compound; space group; method; remark; magnetic moment [μB/atom]
CaSnGe6Se8; No. 71; r²SCAN; -; 0.00
CuAl; No. 62; r²SCAN; -; 0.00
MgBe8C3N2; No. 119; r²SCAN; -; 0.00
CaBi2TeSe3; Pm; r²SCAN; -; 0.00
Cs4Rb4AuTl6In5; No. 148; r2SCAN+rVV10; -; 0.00
AlTi3O6; No. 33; r²SCAN; -; 0.00
MnRu3Si4; No. 1; r²SCAN; -; 0.00
ScMn3Si; No. 6; r²SCAN; -; 0.08
LuTaRu4Sn2; I41/amd; r²SCAN; -; 0.00
Co3NiAlSi3; No. 1; r²SCAN; -; 0.00
MgTaO3; No. 14; r²SCAN; -; 0.00
CuPdCl4; No. 14; r2SCAN+rVV10; the magnetic order is undecided; 0.17
IrV2O7; Pa-3; r2SCAN+rVV10; -; 0.10
K2BaTe2; No. 36; r2SCAN+rVV10; -; 0.00
ZnW2O5; No. 156; r²SCAN; -; 0.00
Zr2SiN4; No. 53; r²SCAN; -; 0.00
Cu2Fe2WS5; P-1; r2SCAN+rVV10; -; 0.00
Ni3Ga2Ge; No. 189; r²SCAN; -; 0.00
LaCo2F7; No. 19; r2SCAN+U; -; 0.00
BiMoS3; No. 14; r2SCAN+rVV10; -; 0.00
Na4MgTi4Te9; No. 156; r²SCAN; -; 0.00
Ag2ScRuO5; No. 12; r²SCAN; -; 0.00
K2Nb3SbO11; P1; r²SCAN; -; 0.00
Mn2Al; No. 139; r²SCAN; -; 0.00